Simulation summary

When the (11-1) surface of CuAs2O6 (C2/m) is calculated with r2SCAN+U+rVV10, the surface energy per unit area is 1.2 J/m^2.

We ran DFT-r2SCAN on the (111) surface of Fe2TiSi (Fm-3m) (no spin) (remark: may be polar) and found that its surface energy per unit area is 3.5 J/m^2.

We ran DFT (LDA) on the (112) surface of Ti3Ru (Immm) and found that its surface energy per unit area is 2.4 J/m^2.

When the (0 1 1) facet of lead tin molybdenum telluride Pb$_4$Sn$_{11}$MoTe$_{16}$ (I4/mmm) is calculated with r2SCAN+rVV10, the surface energy per unit area is 0.3 J/m^2.

We ran RPBE on the (11-22) surface of SmMn6Sn6 (P6/mmm) and found that its surface energy per unit area is 1.0 J/m^2.

When the (1 1 1) facet of Li$_{15}$Pb$_4$ intermetallic (I$\bar{4}$3d) is calculated with DFT-r2SCAN, the surface energy per unit area is 0.6 J/m^2.

When the (0 1 0) facet of CaNiAl$_4$ intermetallic (Cmcm) (no spin) is calculated with DFT-r2SCAN, the surface energy per unit area is 1.2 J/m^2.

When the (11$\bar{2}$0) facet of manganese iron germanide Mn$_2$Fe$_3$Ge (P6$_3$/mmc) is calculated with DFT-r2SCAN, the surface energy per unit area is 1.7 J/m^2.

We ran r2SCAN+rVV10 on the (001) facet of Na3GdBr6 (No. 14) and found that its surface energy per unit area is 0.2 J/m^2.

We ran DFT-r2SCAN on the (20-23) surface of BaZnBe2O4 (P-62c) and found that its surface energy per unit area is 1.0 J/m^2.

We ran r2SCAN+rVV10 on a (11$\bar{2}$0)-oriented BiSc(BO$_3$)$_2$ surface (R$\bar{3}$) and found that its surface energy per unit area is 1.0 J/m^2.

We ran DFT-r2SCAN on the (3 0 1) facet of Ta$_4$W$_5$ intermetallic (I4/mmm) and found that its surface energy per unit area is 3.1 J/m^2.

We ran DFT-r2SCAN on the (01$\bar{1}$2) facet of Zr$_3$Pd$_4$ intermetallic (R$\bar{3}$) and found that its surface energy per unit area is 1.8 J/m^2.

When a (01$\bar{1}$8)-oriented rhombohedral perovskite LaAlO$_3$ surface is calculated with DFT-r2SCAN, the surface energy per unit area is 1.6 J/m^2.

We ran r2SCAN+rVV10 on the (2 0 1) facet of Pb$_5$Bi$_4$ intermetallic (C2/m) (remark: perhaps lowered by a distortion) and found that its surface energy per unit area is 0.5 J/m^2.

We ran r2SCAN+D4 on a (1 0 0)-oriented body-centered cubic Ta surface and found that its surface energy per unit area is 2.8 J/m^2. In the lab, Ta (bcc, Im-3m) shows a mean surface energy of 2.9 J/m² (best value, extrapolated to 0 K).